Crystal & Functional & Log10 of the forward rate constant in s⁻¹ (200 °C) & Log10 of the forward rate constant in s⁻¹ (300 °C) & Log10 of the forward rate constant in s⁻¹ (400 °C) & Log10 of the backward rate constant in s⁻¹ (300 °C, per site at unit coverages) \\
\hline
dissociation of adsorbed cyclo[CH$_2$CH$_2$CH$_2$CH$_2$CH$_2$CH] into cyclo[CH$_2$CH$_2$CH$_2$CH$_2$CHCH]* and H* on Mo(110) & harmonic transition-state theory on RPBE//rev-vdW-DF2 & 9.1 & 9.7 & 10.2 & 5.2 \\
the reaction CH2CHCHCH2O* → CH2CHCHCH2* + O* on Ru(10-11) & harmonic transition-state theory on RPBE//rev-vdW-DF2 & 6.1 & 7.5 & 8.4 & -0.8 \\